Computed values

Formula & Space group & System & Functional & Remark & Result \\
\hline
Sr₄N₂S & Cmcm & - & r2SCAN with spin–orbit coupling & The undoped crystal's own electrons and holes change the coefficient by 10 μV/K or more up to 10¹⁹ per cm³ at 900 K, and the second set's often at heavier doping and lower temperature too. Those values, of which some even have their sign reversed, hang on the gap, and on giving electrons and holes the same relaxation time. r2SCAN usually makes a gap too narrow. HSE06 gives these bands a gap of 1.32 eV & undoped carriers of each sign (600 K) 1.4e+16 per cm³; undoped carriers of each sign (900 K) 5.5e+17 per cm³ \\
RbVO2(IO3)2 & P-1 & electrons & HSE06 with spin–orbit coupling & The electrons are so heavy that they may hop rather than move in bands, which the calculation assumes & Seebeck coefficient at 600 K (doping 1e+18 per cm³) -759 μV/K; Seebeck coefficient at 600 K (doping 1e+19 per cm³) -561 μV/K; Seebeck coefficient at 600 K (doping 1e+20 per cm³) -362 μV/K; Seebeck coefficient at 600 K (doping 1e+21 per cm³) -162 μV/K \\
CuGa₃As₂Te₂ & P4̄m2 & electrons as charge carriers & HSE06 with spin–orbit coupling & - & highest power factor over relaxation time (300 K) 5.9 ×10¹⁰ W/(m K² s); highest power factor over relaxation time (600 K) 24 ×10¹⁰ W/(m K² s); highest power factor over relaxation time (900 K) 51 ×10¹⁰ W/(m K² s) \\
ZrNiAl-type LaPtSn & - & - & DFT (r2SCAN) & - & superconducting temperature at other mu star (0.10) 0.00 K; superconducting temperature at other mu star (0.16) 0.00 K \\
CsAsOF₄ & P2₁/c & - & hybrid DFT (HSE06) & - & electronic permittivity 2.14; refractive index 1.46; birefringence 0.036; reflectance below the gap 0.035; electronic polarisability 7.79 Å³ per formula unit \\
SrMoF₆ & R3̄ & - & hybrid DFT (HSE06) & - & electronic permittivity 2.09; refractive index 1.45; birefringence 0.022; reflectance below the gap 0.033; electronic polarisability 8.80 Å³ per formula unit \\
natroxalate (disodium oxalate) & - & - & DFT (r2SCAN) & - & energy above hull 22 meV/atom; cohesive energy 5.24 eV/atom; density 2.39 g/cm³ \\
CuIn₂PSe₂ & I4̄m2 & - & r2SCAN+rVV10 & - & energy above hull 12 meV/atom; cohesive energy 3.53 eV/atom; density 5.41 g/cm³ \\